Computed values

Q: What does HSE06 (relaxed in HSE06) give for substitutional H on an O site (H_O) in low-density amorphous InGaZnO4 (4.75 g/cm³) (site-averaged value) (remark: a learned potential made the glass; not checked against measurements)?
A: The min. single-hop energy barrier for hydroxyl formation from H bound to metal, charge state +1 is 1.23 eV and the smallest activation energy for an elementary H jump between metal cations, charge state +1 is 1.57 eV.